formula & case & theory & remark & quadrupole coupling eQVzz/h of ⁷⁵As [MHz] & net spin on the atom (in its Voronoi cell) [electrons] \\
\hline
gallium monoarsenide & defect pair of Te replacing As and O replacing As ($\mathrm{Te_{As}}$–$\mathrm{O_{As}}$), charge +1, spin 1/2, about C1 symmetry, nucleus: As with 4 Ga at 2.44 to 2.46 Å, 2.46 Å from the atom with the most spin & r2SCAN on HSE06 geometries & this charge is never the stable one & 18.0 & 0.050 \\